Computed values

formula & symmetry & system & functional & remark & result \\
\hline
RhPt & P4/nmm, tetragonal & - & OFR2 & - & theoretical band gap 0.00 eV \\
Sc6N5 & C2/m, monoclinic & v_N^0 center (site 2 of 3), 33-atom host supercell, Sc-rich regime & DFT (LDA) & doubtful: it includes the strain energy of another functional's geometry & formation enthalpy 0.15 eV \\
MnPd4Al5 & P4/mmm & (110) surface, 8.5 Å film & DFT-r2SCAN & - & average nearest-neighbour interatomic distance 2.582 angstrom; film thickness (nucleus to nucleus) 6.543 angstrom; smallest interatomic separation 2.521 angstrom \\
Co3Ni5 & Pmm2, orthorhombic & v_Ni^0 center (site 3 of 5), 32-atom host supercell, Co-rich regime & DFT-PBEsol & - & formation enthalpy 1.71 eV \\
ordered In0.5Ga0.5As0.5Sb0.5 & P-4m2, tetragonal & Se_As center (next to 4 Ga), 1 out of 8 & DFT-PBEsol & doubtful & substitutional energy -0.15 eV \\
Li2MgGeTe4 & I-4, tetragonal & v_Li^0 center (site 2 of 2), cell size N_atoms = 32 & DFT-r2SCAN & - & theoretical widest band gap in the vicinity of the Fermi level 1.332 eV; theoretical E_LUMO − E_HOMO 0.000 eV \\
Nb2W2O11 & R-3m & sheet, 2 layers & rVV10 & - & cleaving energy 0.59 J/m^2 \\
TiRuSi & Pnma & Ge substituting for Si, 1 in 8 & DFT-r2SCAN & - & lattice parameter along the a axis 6.123 angstrom; unit-cell parameter b 3.981 angstrom; lattice parameter c 7.141 angstrom; average of the 9 shortest interatomic distances from the doping site 2.621 angstrom; ΔV/V (per-atom volumes) 0.605 % \\
Ti5Pd & Cmmm & W substituting for Ti (site 2 of 3), 1 in 20 & DFT-PBEsol & - & DOS within ~0.4 eV of EF 1.407 states/eV per atom \\
Sc5Ge3 & P63/mcm, hexagonal & - & vdW-DF-C09 & - & DOS within ~0.4 eV of EF 0.671 states/eV per atom \\
YCuP(11-20) slab & P-6m2, hexagonal & 7.8 Å thick film & r²SCAN+SOC & - & DOS within ~0.2 eV of EF 0.675 states/eV per atom \\
ordered Cd0.25Zn0.75S0.75Se0.25(010) slab & Cm, monoclinic & 9.8 Å thick film & DFT-HSE06 & - & theoretical band gap 3.20 eV \\